DFT results

Q: What does MACE-MPA-0 (machine-learned potential) give for a sheet of Bi₃GeSb₃Se₁₂Sn₂ (remark: doubtful: the cell and its end members may not have kept one structure)?
A: The E_mix (reference: GeBiSbSe₄ and SnBiSbSe₄ sheets of the same type) is 0.545 meV/atom.